Within harmonic transition-state theory on r2SCAN+rVV10//rev-vdW-DF2, the reaction Cu(hfac)(cod)* → Cu(cod)* + hfac* on Al-terminated θ-CuAl2(001) precovered with 1.6 hfac per nm² (1.83 nm² cell, cod: 1,5-cyclooctadiene, hfac: hexafluoroacetylacetonate) (remark: the same calculation in rev-vdW-DF2 missed its lab check on clean surfaces' barriers; the barrier may be far too high, as the path may not begin at the reactant's lowest pose; the surface itself rearranges; the layer rearranges into a higher form than its reference, and a lower one may exist; may be too fast, as any rise to the separated fragments isn't counted) is found to have a log10 of the reactive sticking probability at 300 °C, assuming no blocking by the layer of 0.0.
Within r2SCAN ΔSCF, a hydroxyl's O at an O vacancy holding two H (charge +2) in In-Zn-O in the amorphous phase (In:Zn at. ratio 1:1) (remark: a learned potential made the glass; without the cell's charged background, about 0.2 eV higher per unit of positive charge; some sites aren't minima in HSE06; some sites include a lasting rearrangement of the glass) is found to have a ΔEB(O 1s) relative to the O average in the defect-free film (mean of 7 sites) of 1.50 eV, an O 1s chemical shift with respect to the average O 1s binding energy in the defect-free film, lowest of 7 sites of 1.31 eV and a maximum ΔEB(O 1s) over 7 sites, referenced to the mean for O in the defect-free film of 1.88 eV.
Within r²SCAN, an O atom (bonded to 2 In, 1 Ga and 1 Zn; 3.40 Å from the defect) at interstitial H (charge -1; as H on metal; nearest metals Ga at 1.7 Å, Zn at 1.7 Å, Ga at 2.4 Å, In at 2.9 Å and In at 2.9 Å) in amorphous multicomponent oxide with In, Ga and Zn cations in a mole ratio of 3:2:1 (remark: such values missed their lab check; a learned potential made the glass; usually not the lowest form at this charge) is found to have a ¹⁷O quadrupole coupling constant (C_Q) of -3.96 MHz and a η (EFG) of 0.85.
Within PBEsol on r2SCAN+rVV10 geometries, Sn-substituted perovskite BaZrO3 (4 Sn on Zr sites per 8 formula units) (stress-free crystal modeled by one SQS with P42/mmc symmetry, pseudocubic lattice constants a ≤ b ≤ c) (remark: not checked against measurements) is found to have an average Born effective charge of Sn along the a axis of 4.54 e, a mean Born effective charge Z*bb of Sn of 4.54 e, a ⟨Z*cc⟩ of Sn of 4.57 e, an average Born effective charge of O along the a axis of -2.66 e, a mean Born effective charge Z*bb of O of -2.66 e and a ⟨Z*cc⟩ of O of -2.67 e.
acetic acid adsorbed on fluorinated α-Al2O3(1-102), with 8.2 terminal F and 8.2 bridging F per nm² (associative (non-dissociative) adsorption at 0.82 nm⁻²) was studied in rev-vdW-DF2//r2SCAN+rVV10 (remark: not checked against measurements; the surface is metastable, as it has a lower form; a bond of the surface opens), where its ΔE_ads (negative means binding) equals -2.21 eV.
Within HSE06, In on Si's site with added H near the interface of SiO2 on Si0.75Ge0.25(001) strained to Si (Si0.75Ge0.25 side of interface 1, d = 3.5 Å) (remark: one site in one model) is found to have a total spin magnetic moment (q = 0) of 0.00 μ_B.
Within harmonic transition-state theory on rev-vdW-DF2, the splitting of surface-bound (CH3)2NNH2 into surface-bound CH3N(CH2)NH2 and one H adatom on Ru(0001) with C6H5C2H5 preadsorbed at an areal density of 1.3 nm⁻² (1.59 nm² cell, PhEt: ethylbenzene) (remark: this method missed its lab check on clean surfaces' barriers; any barrier to entering the layer is left out; may be too fast, as any rise to the separated fragments isn't counted) is found to have a log10 of the reactive sticking probability at 300 °C, assuming no blocking by the layer of 0.0.
the Cu(111)/w-Ga0.67Sc0.33N(0001)/Cu(111) capacitor in short circuit (t = 8 cation layers, ordered zigzag chains of minority cations, fcc Cu strained to film, monodomain, abrupt interfaces, layers numbered along +P) was studied in r2SCAN+rVV10 (remark: not checked against measurements), where its out-of-plane component of the cation–anion relative polar displacement for cation layer 1 equals 0.60 angstrom, its out-of-plane component of the cation–anion relative polar displacement for cation layer 2 equals 0.58 angstrom, its out-of-plane component of the cation–anion relative polar displacement for cation layer 3 equals 0.58 angstrom, its out-of-plane component of the cation–anion relative polar displacement for cation layer 4 equals 0.58 angstrom, its out-of-plane component of the cation–anion relative polar displacement for cation layer 5 equals 0.58 angstrom and its out-of-plane component of the cation–anion relative polar displacement for cation layer 6 equals 0.58 angstrom.
Mn substituting on the Si site at the (211) twin interface in C11b-type MoSi2 (solute coverage of one atom per 0.85 nm²) was studied in PBEsol (remark: not checked against measurements), where its energy change on moving the solute from a substitutional site in bulk MoSi2 to the most stable segregation site equals -1.41 eV.
a single V atom adsorbed on monolayer hexagonal BN was studied in r2SCAN+rVV10, where its nearest-neighbour distance to N at the preferred adsorption site equals 2.25 angstrom, its elevation above the unadsorbed surface's outermost atom at the energetically lowest site equals 2.32 angstrom, its Bader charge at the preferred adsorption site equals 0.23 e and its unsigned Hirshfeld spin moment of the adatom in its ground-state adsorption site equals 4.43 μ_B.
a 6-layer MoS2 slab with layer sequence AbA, CaC, BcB, CaC, AbA, BcB, listed from the bottom (stacking sequence read from the bottom up, capital letters denote anions) was studied in r2SCAN+rVV10, where its interlayer distance between the facing atomic planes of layers 1 and 2 from the bottom equals 3.104 angstrom, its interlayer distance between the facing atomic planes of layers 2 and 3 from the bottom equals 3.094 angstrom, its interlayer distance between the facing atomic planes of layers 3 and 4 from the bottom equals 3.093 angstrom, its interlayer distance between the facing atomic planes of layers 4 and 5 from the bottom equals 3.095 angstrom and its interlayer distance between the facing atomic planes of layers 5 and 6 from the bottom equals 3.105 angstrom.
Within r²SCAN, a complex of substitutional germanium and interstitial nitrogen (Ge_Si–N_i) in c-Si (μ_tot(q = +1) = 0 μB, μ_tot(q = 0) = 1 μB) (remark: such values missed their lab check) is found to have a reorganization energy in charge state +1, from the optimized geometry of charge state 0 of 0.16 eV, a Huang–Rhys factor on the q = +1 potential energy surface, starting from the q = 0 structure of 9.2, an effective phonon energy ħΩ in charge state +1, along the +1/0 configuration coordinate of 17 meV, a reorganization energy in charge state 0, from the optimized geometry of charge state +1 of 0.10 eV, a Huang–Rhys factor on the q = 0 potential energy surface, starting from the q = +1 structure of 4.3 and an effective phonon energy ħΩ in charge state 0, along the +1/0 configuration coordinate of 22 meV.